Simulation summary

According to PBEsol on HSE06 geometries, As on Si's site next to a vacancy of C in 4H-SiC in P63mc (4H polytype, charge 0, spin 1/2, on the hexagonal site of Si and the quasi-cubic site of C, about Cs symmetry, nucleus: Si with 3 C at 1.87 to 1.98 Å, 3.04 Å from the atom with the most spin, mean of 2 alike) (remark: the isotropic part lacks core polarization) has an A_iso(²⁹Si) of -40.3 MHz and a b(²⁹Si) (A∥ = a + 2b) of -5.03 MHz.

At the DD-PBE0 on HSE06 geometries level, the Pd_Si–Hᵢ center in diamond cubic elemental silicon in Fd3̄m, No. 227 (charge 0, spin 1/2, about C1 symmetry, nucleus: Si with 1 H at 1.70 Å, 3 Si at 2.32 to 2.37 Å and 1 Pd at 2.44 Å, 4.04 Å from the atom with the most spin) (remark: the isotropic part lacks core polarization) shows an A_iso(²⁹Si) of -17.2 MHz and a b(²⁹Si) (A∥ = a + 2b) of -10.5 MHz.

At the HSE06 hybrid DFT level, C on N's site in Si2N2O in Cmc21 (charge 0, spin 1/2, about C1 symmetry, nucleus: Si with 1 O at 1.62 Å, 2 N at 1.72 to 1.73 Å and 1 C at 1.81 Å, 1.81 Å from the atom with the most spin) (remark: the isotropic part lacks core polarization) shows an A_iso(²⁹Si) of 34.2 MHz and a b(²⁹Si) (A∥ = a + 2b) of -1.24 MHz.

According to PBEsol on HSE06 geometries, Feᵢ in β-trisilicon tetranitride in P6₃/m, No. 176 (charge +2, spin 2, about Ci symmetry, nucleus: Si with 4 N at 1.70 to 1.77 Å, 2.83 Å from the atom with the most spin, mean of 2 alike, the lower in isotropic coupling's size of 2 such) (remark: the isotropic part lacks core polarization) has an A_iso(²⁹Si) of 0.42 MHz and a b(²⁹Si) (A∥ = a + 2b) of -0.60 MHz.

At the r2SCAN on HSE06 geometries level, Nb_Si in α-quartz silicon(IV) oxide in P3₂21, No. 154 (charge 0, spin 1/2, about C2 symmetry, nucleus: Si with 4 O at 1.61 Å, 3.22 Å from the atom with the most spin, mean of 2 alike) (remark: the isotropic part lacks core polarization) shows an A_iso(²⁹Si) of -3.72 MHz and a b(²⁹Si) (A∥ = a + 2b) of -0.79 MHz.